DFT results

ordinary bond between two Ge atoms close to where nitrided GeO2 meets the (001) face of germanium, 1.1 Å into the Ge from interface 2, total charge 0, reaction: among the atoms of Ge-Ge + NH3, a step that breaks Ge-N, Ge-Ge and N-H and forms Ge-H, Ge-H, Ge-O and Ge-N | DFT (r2SCAN) (remark: one path at one site in one model; an end point may not be fully relaxed; not checked against measurements) | energy change from the isolated neutral site and gaseous NH3 to the final state 1.27 eV